Simulation summary

Zr-doped wurtzite Al0.75Sc0.25N with Zr on 12.5% of cation sites and charge-compensating vacancies on 4.17% of cation sites, stress-free, one quasi-random Al28Sc12Zr6N48 cell, single domain; GGA-PBEsol (remark: not checked against measurements); piezoelectric constant e33: 3.24 C/m2; piezoelectric constant e31: -0.68 C/m2; piezoelectric constant e15: -0.17 C/m2; e31,eff of a substrate-clamped thin film: -3.02 C/m2
wurtzite aluminium nitride in P63mc, Si dopant on a N site (Si_N), net spin 1 μB at charge +4 and 2 μB at charge +3; HISS (remark: it has rearranged away from the named sites; one charge is never the lowest (negative U); an unsure charge correction; one vibration describes it poorly; from an extrapolated curve; such barriers missed their lab check, and real ones can be far lower); classical hole trapping barrier from configuration-coordinate potential energy curves, defect charge +3 before capture: 0.01 eV